Simulation summary

Q: What does GGA-PBEsol give for AlInPt in R-3m?
A: The theoretical electronic band gap is 0.0 eV.

Task: estimate the r²SCAN result for LiLuSi in P-62m.
Answer: theoretical electronic band gap 0.0 eV